[HSE06 hybrid DFT] monoclinic HfO2, Y-Nb pair (YHf–NbHf), most favourable atomic arrangement for each defect charge (remark: not checked against measurements): relaxation volume (charge state -1, electron reservoir at the VBM) = 5.2 Å3, relaxation volume of the defect with charge -1, electron chemical potential at the CBM = 5.2 Å3
[DD-r²SCAN] HfZrO4 in Pc, No. 7, W-C pair (WHf–CO), ordered alloy, lowest-energy configuration for each charge state (remark: not checked against measurements): relaxation volume (charge state -2, electron reservoir at the VBM) = 7.6 Å3, relaxation volume of the defect with charge -2, electron chemical potential at the CBM = 3.3 Å3, strain derivative of the defect formation energy, dE_f/dε, for biaxial tension in the (001) plane, q = -2, EF at the VBM = -129 meV/%, dE_f/dε (uniaxial stress ∥ [100], tensile ε > 0, q = -2, EF = E_VBM) = -7 meV/%
[r2SCAN meta-GGA] wurtzite BeO in P63mc, Ti on Be's site next to a vacancy of Be, in the lowest form on its migration path (remark: a rival form or path lies close; not checked against measurements): relaxation volume in charge state 0 = 8.4 Å3
[HSE06 hybrid DFT] B1 MgO, Ga-F pair (GaMg–FO), most favourable atomic arrangement for each defect charge (remark: not checked against measurements): relaxation volume in charge state 0 = 12.4 Å3, slope of the defect formation energy versus biaxial strain in the (001) plane (tensile positive) for charge state 0 = -176 meV/%, strain derivative of the defect formation energy under uniaxial tension along [110], charge state 0 = -84 meV/%
[r2SCAN meta-GGA] Cu2O in Pn-3m, Cl on O's site next to Mg on Cu's site, in its lowest form at each charge (remark: not checked against measurements): relaxation volume (charge state -1, electron reservoir at the VBM) = -8.9 Å3, relaxation volume of the defect with charge -1, electron chemical potential at the CBM = -11.8 Å3
[r2SCAN meta-GGA] ZrB2 in P6/mmm, No. 191, O in an interstitial position (O(i)), competing low-energy geometry, O–B coordination number 1, d(O–nearest ideal B site) = 1.29 Å (remark: rough, from a coarse k-mesh): Ω_rel = 11.2 Å3
[r2SCAN meta-GGA] zinc-blende GaP in F-43m, No. 216, Au at the Ga position (AuGa), most favourable atomic arrangement for each defect charge (remark: not checked against measurements): relaxation volume (charge state -2, electron reservoir at the VBM) = 3.2 Å3, relaxation volume of the defect with charge -2, electron chemical potential at the CBM = 9.4 Å3, strain derivative of the defect formation energy, dE_f/dε, for biaxial tension in the (001) plane, q = -2, EF at the VBM = -20 meV/%, dE_f/dε (uniaxial stress ∥ [110], tensile ε > 0, q = -2, EF = E_VBM) = -10 meV/%
[HSE06 hybrid DFT] wurtzite AlN in P63mc, S on N's site next to S on N's site, in its lowest form at each charge (remark: not checked against measurements): relaxation volume in charge state 0 = 28.2 Å3, slope of the defect formation energy versus biaxial strain in the (001) plane (tensile positive) for charge state 0 = -458 meV/%, strain derivative of the defect formation energy for uniaxial stress along [100] (tensile strain positive), charge state 0, minimum over defect orientations = -200 meV/%, highest slope of formation energy vs. tensile strain among defect orientations, uniaxial stress along [100], charge 0 = -131 meV/%
[r2SCAN meta-GGA] Al2Ti in Cmmm, rearranged defect that began as C on Al's site, begun on the 2b Al site, with the a axis shorter than b (remark: a host atom left its site as it relaxed): relaxation volume in a 216-site supercell = 4.2 Å3, shortest defect–Al distance = 2.04 Å, distance between the C defect atom and the centre of its original site = 2.01 Å, Bader charge on the C point-defect atom = -2.69 e
[r2SCAN meta-GGA] 4H-SiC, C-Ga pair (C(i)–Ga(Si)), most favourable atomic arrangement for each defect charge (remark: not checked against measurements): relaxation volume (charge state -1, electron reservoir at the VBM) = 15.2 Å3, relaxation volume of the defect with charge -1, electron chemical potential at the CBM = 14.8 Å3, strain derivative of the defect formation energy, dE_f/dε, for biaxial tension in the (001) plane, q = -1, EF at the VBM = -394 meV/%, rate of change of the formation energy with uniaxial-stress tensile strain along [100], q = -1, Fermi energy at the valence band edge, lowest value over orientations = -262 meV/%, max. dE_f/dε over orientations (uniaxial stress ∥ [100], tensile ε > 0, q = -1, EF = E_VBM) = -105 meV/%
[r2SCAN meta-GGA] Ta2C in P-3m1, N trapped at a vacancy of C, N next to 6 Ta (remark: rough, from a coarse k-mesh): Ω_rel = -1.1 Å3
[HSE06 hybrid DFT] cubic BN, Ti at the B position (TiB), most favourable atomic arrangement for each defect charge (remark: not checked against measurements): relaxation volume (charge state -1, electron reservoir at the VBM) = 13.3 Å3, relaxation volume of the defect with charge -1, electron chemical potential at the CBM = 12.7 Å3, strain derivative of the defect formation energy, dE_f/dε, for biaxial tension in the (001) plane, q = -1, EF at the VBM = -521 meV/%, dE_f/dε (uniaxial stress ∥ [110], tensile ε > 0, q = -1, EF = E_VBM) = -263 meV/%